DFT results

wurtzite gallium arsenide (P63mc); HSE06; theoretical smallest valence-to-conduction band gap at the same k-point: 1.415 eV; vs expt.: GaAs (F-43m): band gap 1.5 eV (0 K)